DFT results

LaYO<sub>3</sub> (lanthanum yttriate) (space group P3m1) by r2SCAN (remark: doubtful: it includes the strain energy of another functional's geometry) => ΔH<sub>f</sub> -3.79 eV atom⁻¹
Au<sub>3</sub>Bi<sub>3</sub>In<sub>2</sub>Sn (space group P3m1) by r2SCAN+rVV10 (remark: doubtful: it includes the strain energy of another functional's geometry) => ΔH<sub>f</sub> -0.07 eV atom⁻¹
In8TeSSe6 (space group P3m1) by SevenNet-0 (machine-learned potential) (remark: doubtful: it includes the strain energy of another functional's geometry) => ΔH<sub>f</sub> -0.48 eV atom⁻¹
YAl<sub>3</sub>N<sub>4</sub> (space group Cm) by PET-MAD-S 1.6 (machine-learned potential) => ΔH<sub>f</sub> -1.48 eV atom⁻¹
HfO<sub>2</sub> (hafnium(IV) oxide) (space group P6<sub>2</sub>22) by SCAN (remark: doubtful: it includes the strain energy of another functional's geometry) => ΔH<sub>f</sub> -3.53 eV atom⁻¹ [measured: HfO2 (monoclinic, P21/c): formation enthalpy = -1144.7 kJ/mol (298 K)]
Ni<sub>2</sub>GeSi (space group P2<sub>1</sub>/m) by LDA (remark: doubtful: it includes the strain energy of another functional's geometry) => ΔH<sub>f</sub> -0.47 eV atom⁻¹
WMo<sub>3</sub>SeTe<sub>7</sub> (space group P3m1) by PBE (remark: doubtful: it includes the strain energy of another functional's geometry) => ΔH<sub>f</sub> -0.19 eV atom⁻¹
Mn<sub>3</sub>Ir<sub>2</sub>Al<sub>3</sub> (space group P-6m2) by PBE => ΔH<sub>f</sub> -0.38 eV atom⁻¹
YGa<sub>2</sub>Al<sub>3</sub>N<sub>6</sub> (space group P3m1) by PBE => ΔH<sub>f</sub> -0.95 eV atom⁻¹
Cu<sub>4</sub>GeSiSb<sub>4</sub> (space group Amm2) by LDA (remark: doubtful: it includes the strain energy of another functional's geometry) => ΔH<sub>f</sub> 0.30 eV atom⁻¹
Ni<sub>4</sub>SeTe<sub>3</sub> (space group P4mm) by rev-vdW-DF2 => ΔH<sub>f</sub> -0.18 eV atom⁻¹
Sn<sub>3</sub>PtS<sub>7</sub>Se (space group R3m) by r2SCAN (remark: doubtful: it includes the strain energy of another functional's geometry) => ΔH<sub>f</sub> -0.50 eV atom⁻¹
La<sub>2</sub>BiInO<sub>6</sub> (space group P-6m2) by TPSS (remark: doubtful: it includes the strain energy of another functional's geometry) => ΔH<sub>f</sub> -2.44 eV atom⁻¹
RhRu<sub>2</sub>Ni (space group P3m1) by r2SCAN (remark: doubtful: it includes the strain energy of another functional's geometry) => ΔH<sub>f</sub> 0.07 eV atom⁻¹
In<sub>2</sub>Ga<sub>2</sub>Se<sub>3</sub>Te (space group P3m1) by PBE+D3(BJ) => ΔH<sub>f</sub> -0.42 eV atom⁻¹
SrHfH<sub>6</sub> (space group R-3m) by rSCAN (remark: doubtful: it includes the strain energy of another functional's geometry) => ΔH<sub>f</sub> -0.31 eV atom⁻¹